Calculated properties

Q: What does GGA-PBEsol give for PuGe2 (C2/c) (+2.25% uniaxial strain along [001], other dimensions held)?
A: The net magnetization is 0.0 Bohr magnetons per atom.

Task: estimate the r²SCAN result for AgCuCl6 (R-3) (at 3 GPa).
Answer: reflectivity R(λ = 589 nm) 53.81 %, index of refraction at 589 nm 1.427, optical extinction coefficient at a wavelength of 589 nm 2.543, index of refraction at 193 nm 1.817 and optical extinction coefficient at a wavelength of 193 nm 0.119